Within DFT (r2SCAN), W2NbTaAs8 (Cm) is found to have a cell length a of 13.59 Å, a lattice constant b of 3.388 Å, a c of 9.228 Å, a theoretical density of 9.768 g/cm3, a mean distance to the closest neighbouring atom of 2.579 Å and an angle between the a and c axes of the conventional cell of 96.71 degrees.
Within rev-vdW-DF2, GeBi2Sb2Te7 (P3m1) (+1.5% biaxial strain in the (0001) plane) is found to have a cell length a of 4.411 Å, a c of 23.43 Å, a theoretical density of 6.843 g/cm3, a mean distance to the closest neighbouring atom of 3.071 Å, a minimum distance from Sb to its nearest neighbors of 3.048 Å and a maximum first-shell Sb–neighbour separation r_max of 3.211 Å.